| formula | symmetry | system | theory | remark | result |
|---|---|---|---|---|---|
| monoclinic Ga2O3 | - | Li–Li complex (LiGa–LiGa), most stable configuration of each charge state | DD-r²SCAN | the supercell may bias an open shell's anisotropy; not checked against measurements | lowest principal value of the elastic dipole tensor for q = -1, EF = E_VBM (positive = expansive) -4.1 eV; P2 (principal elastic dipole components ordered P1 ≤ P2 ≤ P3, positive = expansive), q = -1, EF = E_VBM 5.2 eV; P1 in the -1 charge state for EF = Ev (elastic dipole principal values ordered P1 ≥ P2 ≥ P3, positive for dilatation of the crystal) 16.3 eV |
| α-quartz O2Si | P3221 | F–F complex (FO–FO), most stable configuration of each charge state | r2SCAN meta-GGA | the pair may not be bound; not checked against measurements | lowest principal value of the elastic dipole tensor for q = -2, EF = E_VBM (positive = expansive) -8.5 eV; P2 (principal elastic dipole components ordered P1 ≤ P2 ≤ P3, positive = expansive), q = -2, EF = E_VBM -0.7 eV; P1 in the -2 charge state for EF = Ev (elastic dipole principal values ordered P1 ≥ P2 ≥ P3, positive for dilatation of the crystal) 8.6 eV |
| C | Fd-3m | O interstitial (O(i)), at the global minimum of its migration energy profile | r2SCAN meta-GGA | this method missed its lab check | P_min (q = 0), lowest principal value of the elastic dipole tensor Pij (P > 0 for expansion) 7.2 eV; middle principal value of the elastic dipole tensor Pij at q = 0 (positive = expands the crystal) 10.4 eV; P1 in the 0 charge state (elastic dipole principal values ordered P1 ≥ P2 ≥ P3, positive for dilatation of the crystal) 67.1 eV |
| sinoite (N2OSi2) | - | Si-site Cr (CrSi), most stable configuration of each charge state | DD-r²SCAN | the supercell may bias an open shell's anisotropy; not checked against measurements | lowest principal value of the elastic dipole tensor for q = -1, EF = E_VBM (positive = expansive) 5.7 eV; P2 (principal elastic dipole components ordered P1 ≤ P2 ≤ P3, positive = expansive), q = -1, EF = E_VBM 8.9 eV; P1 in the -1 charge state for EF = Ev (elastic dipole principal values ordered P1 ≥ P2 ≥ P3, positive for dilatation of the crystal) 17.3 eV |
| GaN | - | Rh interstitial (Rh(i)), most stable configuration of each charge state | DD-r²SCAN | not checked against measurements | P_min (q = 0), lowest principal value of the elastic dipole tensor Pij (P > 0 for expansion) 23.5 eV; middle principal value of the elastic dipole tensor Pij at q = 0 (positive = expands the crystal) 25.2 eV; P1 in the 0 charge state (elastic dipole principal values ordered P1 ≥ P2 ≥ P3, positive for dilatation of the crystal) 28.6 eV |
| 4H-CSi | - | C-site F (FC), most stable configuration of each charge state | DD-r²SCAN | not checked against measurements | lowest principal value of the elastic dipole tensor for q = +1, EF = E_VBM (positive = expansive) -4.6 eV; P2 (principal elastic dipole components ordered P1 ≤ P2 ≤ P3, positive = expansive), q = +1, EF = E_VBM 5.5 eV; P1 in the +1 charge state for EF = Ev (elastic dipole principal values ordered P1 ≥ P2 ≥ P3, positive for dilatation of the crystal) 18.6 eV |
| AlN | - | B–Ge complex (BAl–GeAl), most stable configuration of each charge state | HSE06 hybrid DFT | not checked against measurements | lowest principal value of the elastic dipole tensor for q = +1, EF = E_VBM (positive = expansive) -17.6 eV; P2 (principal elastic dipole components ordered P1 ≤ P2 ≤ P3, positive = expansive), q = +1, EF = E_VBM -16.4 eV; P1 in the +1 charge state for EF = Ev (elastic dipole principal values ordered P1 ≥ P2 ≥ P3, positive for dilatation of the crystal) -6.2 eV |
| Mo | - | H interstitial (H(i)), at the global minimum of its migration energy profile | RPBE | the same calculation in PBEsol missed its lab check | lowest principal elastic dipole moment (positive sign: defect expands the lattice) 4.5 eV; intermediate principal elastic dipole component (sign convention: positive = expansive) 4.9 eV; largest eigenvalue of the defect force-dipole tensor (positive when the defect expands the lattice) 4.9 eV |
| wurtzite ZnO | P63mc | vacancy of O next to a vacancy of Zn, in its lowest form at each charge | HSEsol | not checked against measurements | lowest principal value of the elastic dipole tensor for q = +2, EF = E_VBM (positive = expansive) 11.0 eV; P2 (principal elastic dipole components ordered P1 ≤ P2 ≤ P3, positive = expansive), q = +2, EF = E_VBM 15.0 eV; P1 in the +2 charge state for EF = Ev (elastic dipole principal values ordered P1 ≥ P2 ≥ P3, positive for dilatation of the crystal) 15.8 eV |
| zinc-blende InP | F-43m | interstitial O, in the lowest form on its migration path | HSE06 hybrid DFT | the same calculation in r2SCAN missed its lab check | P_min (q = 0), lowest principal value of the elastic dipole tensor Pij (P > 0 for expansion) 3.0 eV; middle principal value of the elastic dipole tensor Pij at q = 0 (positive = expands the crystal) 3.2 eV; P1 in the 0 charge state (elastic dipole principal values ordered P1 ≥ P2 ≥ P3, positive for dilatation of the crystal) 12.2 eV |
| alpha-Al2O3 | R-3c | N on O's site next to interstitial H, in its lowest form at each charge | r2SCAN meta-GGA | the pair may not be bound; not checked against measurements | lowest principal value of the elastic dipole tensor for q = -2, EF = E_VBM (positive = expansive) -6.7 eV; P2 (principal elastic dipole components ordered P1 ≤ P2 ≤ P3, positive = expansive), q = -2, EF = E_VBM 24.7 eV; P1 in the -2 charge state for EF = Ev (elastic dipole principal values ordered P1 ≥ P2 ≥ P3, positive for dilatation of the crystal) 28.5 eV |
| khatyrkite (Al2Cu) | - | Cu-site Ni (NiCu) | DFT (PBEsol) | not checked against measurements | lowest principal elastic dipole moment (positive sign: defect expands the lattice) -2.2 eV; intermediate principal elastic dipole component (sign convention: positive = expansive) -1.8 eV; largest eigenvalue of the defect force-dipole tensor (positive when the defect expands the lattice) -1.8 eV |